Si(100)-(2×1) with every dimer capped by one OH and one H, the OH groups aligned on one side of the row, Cl atom (in Cl2HSi; bonded to Si; one of 2 alike) of reacted SiHCl3 (split into Cl2H2OSi (with OH from the slab, with no bond to the surface) and Cl (on Si)), at a coverage of 0.85/nm² by r²SCAN on r²SCAN+rVV10 geometries (remark: other products may be lower) → ground-state q$_{Bader}$(Cl) -0.76 e, net Bader charge of the core-ionized chlorine atom, core-hole charge included 0.04 e, Bader electrons gained by the adsorbate upon core-hole creation (overestimates the charge transfer) 0.11, max–min spread in initial-state Cl 2p3/2 chemical shifts among like atoms 0.12 eV
OH/4H-SiC(0001) (1 OH on every top-layer Si), Cl atom (bonded to Al; accepting an H bond from O; one of 3 alike) of intact adsorbed AlCl3, at a coverage of 1.02/nm² by r²SCAN on r²SCAN+rVV10 geometries (remark: an idealized termination) → ground-state q$_{Bader}$(Cl) -0.78 e, net Bader charge of the core-ionized chlorine atom, core-hole charge included 0.02 e, Bader electrons gained by the adsorbate upon core-hole creation (overestimates the charge transfer) 0.14, max–min spread in initial-state Cl 2p3/2 chemical shifts among like atoms 0.11 eV